First-principles data

Q: What does Stillinger-Weber (force field) give for cubic ordered HgTe0.25S0.75 [P-43m]?
A: The V/N is 27.1 Å3/atom.

Q: What does LDA give for a neutral C vacancy in Mo2GaC MAX phase [P63/mmc] (32-atom cell, from the pure elements) (remark: doubtful: it includes the strain energy of another functional's geometry)?
A: The defect formation energy is 0.40 eV.

Task: estimate the PBEsol result for the (11-20) alpha-zirconium surface (11.1 Å thick).
Answer: work function Φ 3.17 eV
When Zr (α, P63/mmc) is measured, the work function is 4.05 eV.

Task: estimate the PBE+D3(BJ) result for I replacing Se (I_Se) (site 2 of 3) in trigonal ordered TiS0.5Se1.5 [P3m1] (substituted fraction x = 1/12).
Answer: electronic DOS in a window of about ±0.4 eV centered on the Fermi energy 0.340 states/eV per atom

Task: estimate the PBE result for a neutral As-on-Ga antisite defect (As_Ga) (next to 3 As and 1 Sb) in trigonal Ga3AsSb2 [P3m1] (24-atom supercell).
Answer: mean outward displacement of first-shell atoms from the defect site 0.080 Å and maximum host-atom displacement 0.112 Å

Q: What does LDA give for the (110) B2 YIr surface [Pm-3m] (14.3 Å thick) (remark: doubtful)?
A: The electronic DOS in a window of about ±0.2 eV centered on the Fermi energy is 0.588 states/eV per atom.

Q: What does PBEsol give for Fe replacing Pt (Fe_Pt) (site 1 of 3) in a sheet of ordered PtS0.25Se1.75 (substituted fraction x = 1/8) (remark: doubtful)?
A: The E_vac − E_CBM is 5.13 eV.

Task: estimate the PBEsol result for the (11-20) rhombohedral Si2CGe surface [R3m] (6.7 Å thick).
Answer: average nearest-neighbor distance 2.006 Å, geometric slab thickness excluding atomic radii 6.711 Å and shortest nearest-neighbor distance 1.832 Å